Q: What does HSE06 on r²SCAN geometries give for an O atom (bonded to 1 In, 1 Ga and 1 Zn; to 2 In and 1 Ga without the defect; 3.21 Å from the defect) at interstitial H (charge -1; as a hydroxyl; nearest metals Zn at 2.4 Å, Zn at 2.5 Å, Zn at 2.6 Å, In at 3.1 Å and Ga at 3.3 Å) in amorphous InGaZnO4 of low density (5.24 g/cm³) (remark: such values missed their lab check; a learned potential made the glass; metals trap two of the electrons, and in HSE06 such forms are almost never as stable as charge +1; includes a lasting rearrangement of the glass)?
A: The ¹⁷O C_Q is 5.35 MHz.